Calculations on AlB2-type molybdenum diboride with DFT-r2SCAN yield a density of states within about 0.4 eV of the Fermi level of 0.468 states/eV per atom.
Calculations on Fe_Al (site 1 of 7) in Al7Co3Ni4 (P4mm, #99) (doped with 14.3% iron) with LAK (remark: doubtful: the cells may be in different spin or electronic states, so their differences needn't come from the stated change) yield a density of states within about 0.4 eV of the Fermi level of 0.507 states/eV per atom and a net spin moment of the cell of 6.369 μB.
Calculations on RuCo4Cu3 (Pmmm) with DFT-PBEsol yield a density of states within about 0.4 eV of the Fermi level of 1.228 states/eV per atom, a spin polarisation near the Fermi level of -40.80 % and a largest spin moment on one atom of 1.592 μB.
Calculations on Ag_Mg in AlMg2S8Ti3 (R-3m, #166) (site fraction 1/4) with vdW-DF-cx yield a density of states within about 0.4 eV of the Fermi level of 0.546 states/eV per atom, a spin polarisation near the Fermi level of 50.40 %, a net spin moment of the cell of 4.444 μB and a largest spin moment on one atom of 0.680 μB.